DFT results

## Ba2CaSiO5 [P-42m, tetragonal]
rigid-ion Morse (force field) results
remark: doubtful: the cell and its end members may not have kept one structure
energy of mixing from Ba3SiO5 and Ca3SiO5 in the P-43m structure: 58.40 meV/atom